L10 iron palladium (space group P4/mmm), spins alternating (100) planes by r2SCAN+rVV10 (remark: doubtful: it includes the strain energy of another functional's geometry) => energy relative to the ferromagnetically initialized state 128.5 meV per Fe atom
FeYAsS (space group P4/nmm), spins alternating (100) planes by SCAN (remark: doubtful: it includes the strain energy of another functional's geometry) => energy relative to the ferromagnetically initialized state -27.80 meV per Fe atom